Computed values

Formula & Symmetry & System & Theory & Remark & Result \\
\hline
gas-phase dissociation GeCl3(dmp)⁻ → GeCl2(dmp)⁻ (rearranged) + Cl & - & dmp: 3-dimethylaminopropyl & ωB97M-V//ωB97X-D3(BJ) & not checked against measurements & fragmentation energy at 0 K 2.45 eV \\
Zr at the Σ3 (112)[1-10] symmetric tilt grain boundary in fcc Cu & - & one solute atom per 0.63 nm² & DFT (r2SCAN) & only its sign was checked against measurements & ΔW_sep per solute atom (Rice-Wang), solute at the most stable site of either fracture surface, negative for embrittlement 0.27 eV; solute-induced change in work of separation, with the solute at its most stable site on either fracture surface 0.07 J m-2 \\
Cl–Si(100)(2×1) with one Si–Cl bond per dimer atom & - & C atom (in C3H6O2; bonded to 2 O and C, and to Si of the surface) of reacted EtCOOH (inserted into a surface Si-Si bond), at a coverage of 0.85/nm² & PBEsol ΔSCF on r2SCAN+rVV10 geometries & other products may be lower & E_B(C 1s) (adsorbate-free surface E_vac = 0, calibrated to one experimental line) 292.41 eV \\
amorphous Ga-Zn oxide (Ga:Zn = 2:1) & - & O atom (bonded to 2 Ga and 1 Zn; 2.72 Å from the defect) at an O vacancy (charge +2; the missing O was bonded to 1 Ga and 2 Zn; nearest metals Ga at 1.9 Å, Zn at 2.9 Å, Ga at 2.9 Å, Zn at 3.0 Å and Zn at 3.1 Å) & HSE06 on r2SCAN geometries & such values missed their lab check; a learned potential made the glass & C_Q(¹⁷O) 5.57 MHz \\
indium gallium oxide (amorphous, 1 In per 1 Ga) & - & O atom (bonded to 3 In and 1 Ga at 1.93 to 2.25 Å), undefected host, quenched structure no. 3 & HSE06 on r2SCAN geometries & such values missed their lab check; a learned potential made the glass & C_Q(¹⁷O) 2.58 MHz \\
In at the Mo(001)/TiN(001) coincidence interface & - & interfacial solute density of one atom per 0.79 nm², 8:9 surface cells in coincidence at 45°, TiN side strained by -0.7% and -0.7% & DFT (PBEsol) & the same calculation in r2SCAN missed its lab check; an idealized interface, with no sites tried inside the TiN & Rice-Wang strengthening energy per solute atom (positive = strengthening, negative = embrittling), solute remaining on the Mo surface -1.35 eV \\
a-Si3N4 slab terminated by NH2 (4.3 nm⁻²) and NH (4.3 nm⁻²) & - & reaction N-H* + Mo(NMe2)4 → N-Mo(NMe2)3* + HNMe2 (Mo(NMe2)4 = tetrakis(dimethylamido)molybdenum), cell footprint 1.16 nm² & HSE06-D3(BJ)//r2SCAN+rVV10 & not checked against measurements; a structure isn't fully relaxed; its edge-sharing tetrahedra may be unusually reactive; one patch of a glass that a learned potential made; the gaseous product is hardly bound there; the slab has a lower form & reaction energy before product desorption, relative to the separated reactants -0.43 eV \\
CHOH* dissociation to COH* + H* on Si-terminated IrSi(011) (cell axes ordered b < a < c) & - & - & rev-vdW-DF2 & this method missed its lab check & activation barrier relative to the adsorbed reactant 1.17 eV \\
reduced-density amorphous InGaZnO4 (ρ = 5.53 g cm⁻³) & - & In atom (bonded to 6 O at 2.11 to 2.30 Å), undefected host, quenched structure no. 2 & LAK on r2SCAN geometries & such values missed their lab check, which had only other elements; a learned potential made the glass & ¹¹⁵In C_Q -125 MHz \\
rutile TiO2 & - & (111) film clamped to the lattice of SnO2, space group Cc, the ideal rutile cell's axes a ≤ b, single domain at 0 K and fixed strain & r2SCAN+rVV10 with PBEsol's Born charges and ε∞ & this method missed its lab check; the cell is polar, so this may be a frozen ferroelectric's response; undoped rutile TiO2 comes out much too soft & out-of-plane ε_r between E = −1 and +1 MV/cm 132; electric-field-induced polarisation at 1 MV/cm along the stiffer of the two film-normal directions 9.79 μC cm⁻²; out-of-plane energy storage density at 1 MV/cm (stiffer polarity) 4.67 J/cm³ \\
adlayer of RhCp on Rh(211) & - & 1.78 nm² of surface per periodic cell & rev-vdW-DF2 & lies above a mixture of thinner and denser layers in rev-vdW-DF2 & φ (coverage 3.9 nm⁻²) 3.95 eV; mean net charge per adsorbate from Bader analysis, coverage 3.9 per nm² -0.06 e \\
CoSi2 & Fm-3m & Fe on Co's site & RPBE & not checked against measurements & ΔE_f relative to the most stable Fe site (Co-rich limit set by E_f = 0 for a native defect) 0.59 eV; ΔE_f relative to the most stable Fe site (Si-rich limit set by E_f = 0 for a native defect) 0.00 eV; E_f − E_f,min for Fe sites at mid-range chemical potentials 0.14 eV \\
a free-standing (101) film of 8 cation layers cut from polar orthorhombic (Pca21) ZrO2 & - & polar axis c, with 1 × (NH2⁻ added on the positive face and H⁺ added on the negative face) per 37 Å² cell & HSE06 on r2SCAN+rVV10 geometries & not checked against measurements & surface energy γ (mean of both faces, relative to the crystal and free NH3 at 0 K) 1.3 J m-2; total energy referenced to the bulk monoclinic (P21/c) crystal and isolated NH3 molecules at T = 0 K 439.4 meV per cation; ΔE_bulk of the parent phase relative to the m-phase (P21/c) 62.7 meV per cation; adsorption energy ΔE_ads of NH3 on the bare slab, normalized per pair of surface charges added (negative if stabilizing) -2.202 eV \\
atomic Cl adsorbed on Si-terminated Mo5Si3(110) & - & - & detailed balance with unit sticking on optB88-vdW//rev-vdW-DF2 & the same calculation in rev-vdW-DF2 missed its lab check on binding energies & log₁₀ of the desorption rate coefficient in s⁻¹ at 200 °C -26.3; log₁₀ of the desorption rate coefficient in s⁻¹ at 300 °C -19.2; log₁₀ of the desorption rate coefficient in s⁻¹ at 400 °C -14.2 \\
FSG dielectric (SiOF) with [F] = 7 at.% (Si36F8O68) & - & reaction Si-O + H2 → Si-H + H-O of one molecule with one Si-O bond, at one 1.62 Å bond picked for a low transition state, with the attacked Si bonded to 1 F and 3 O, and the leaving O to 2 Si at an angle of 135° to the bond, with the molecule beside it, before it reacts & r2SCAN+rVV10 & the glass is a bond-switching model & net charge on the attacked Si by Bader partitioning 3.27 e; partial charge (Bader) on the leaving O -1.63 e; Bader charge on the attacking H atom of the molecule 0.01 e; Bader effective charge of the H atom that undergoes transfer 0.00 e \\
amorphous SiN:H containing 20 at.% hydrogen (modeled as Si44N62H26) & - & reaction Si-N + H2O → Si-OH + H-N of one molecule with one Si-N bond, mean value for 3 representative bonds & r2SCAN on r2SCAN+rVV10 geometries & barely checked against measurements; the glass is a bond-switching model; probably about 0.2 eV too low, to judge by coupled cluster on molecules; many such bonds gave no path; at some sites the attacked bond doesn't fully break & activation energy relative to the molecule's lowest-energy state next to the bond 1.97 eV \\
clean Mo(110) surface & - & O atom (in C8H10O2Ru; bonded to C, and to 2 Mo of the surface) of reacted tricarbonyl(2,3-dimethylbutadiene)ruthenium (split into C8H10O2Ru (on Mo) and CO (on Mo)), at a coverage of 0.89/nm² & RPBE ΔSCF on r2SCAN+rVV10 geometries & its lab check passed, but had no case like this; other products may be lower & O 1s BE (vs. E_F, one-point calibration to experiment) 531.25 eV \\
orthorhombic V3CAs & Cmcm & crystal structure from r2SCAN, cell edges a, c, b in order of increasing length & hybrid DFT (HSE06) & - & mean Fermi velocity v_F 4.04 ×10⁵ m/s \\
single Zn-for-Al substitution in the surface plane of RhAl(110) with mixed Al/Rh termination & - & - & r2SCAN+rVV10 on rescaled rev-vdW-DF2 geometries & the same calculation in rev-vdW-DF2 missed its lab check on pure metals & E_sub (Zn replacing Al, solid Zn and Al as references) 1.00 eV; E_seg (vs. equivalent site 4.3 Å deep, negative when this site is preferred) -0.12 eV \\
reaction NH* → H* + N* on Ni/Si-terminated NiSi(010) (axes b < a < c) & - & - & optB88-vdW//rev-vdW-DF2 & the same calculation in rev-vdW-DF2 missed its lab check & activation barrier relative to the adsorbed reactant 1.39 eV \\
hydrogenated amorphous silicon carbide (SiC:H) with 42% H (modelled as Si40C44H60) & - & reaction Si-H + H2O → Si-OH + H2 of one molecule with one Si-H bond, at one 1.48 Å bond picked as typical, with the attacked Si bonded to H at 1.48, C at 1.87, C at 1.89 and C at 1.90 Å, and the leaving H to 1 Si, at the transition state & r2SCAN+rVV10 & the glass is a bond-switching model; other bonds change too & net charge on the attacked Si by Bader partitioning 2.72 e; partial charge (Bader) on the leaving H -0.65 e; q_Bader(O of the molecule) -1.37 e; Bader effective charge of the H atom that undergoes transfer 0.64 e \\
corundum (aluminium oxide) & - & Au_Al center, q = +2, n_def = 1 × 10²⁰ cm⁻³, no scattering by free carriers & r2SCAN + T-matrix and Boltzmann transport & this method missed its lab check on dopants that give free carriers; the defect's scattering is probably a little low; may not be converged in the phonon mesh & κ_L (⊥ c, 300 K) 24.6 W/(m·K); κ_L ∥ c at 300 K 25.5 W/(m·K) \\
dissociation of adsorbed SiI3N(CH3)2 into adsorbed N(CH3)2 and SiI3 on the Si-terminated TaSi2(10-12) surface & - & - & harmonic transition-state theory on optB88-vdW//rev-vdW-DF2 & the same calculation in rev-vdW-DF2 missed its lab check on barriers; only an estimate, as no saddle converged; further bonds break past the saddle & log10 k_f(200 °C) in s⁻¹ 11.0; log10 k_f(300 °C) in s⁻¹ 11.2; log10 k_f(400 °C) in s⁻¹ 11.3; log10 of the backward rate constant in site⁻¹ s⁻¹ at 300 °C and unit coverages 0.5; reactive sticking coefficient at 300 °C (log10) -0.1 \\
polar o-phase (Pca21) Hf0.5Zr0.5O2 (111) film with 5 layers of metal ions and vacuum on both sides & - & polar axis along c, alternating Hf and Zr planes, 3 H2O adsorbed on each surface and 1 H⁺ transferred from the positive to the negative surface per 45 Å² cell & r2SCAN+rVV10 & not checked against measurements & mean metal–OH distance for OH bonded to 2 metal atoms at the negative polar face 2.19 angstrom; mean net charge from Bader analysis of OH with 2 cation neighbours on the polarisation's negative face -0.70 e; mean bond distance to the cation for 1-coordinate H2O on the negatively polarised face 2.35 angstrom; Bader charge averaged over H2O species bonded to 1 cation at the surface with negative bound charge 0.01 e \\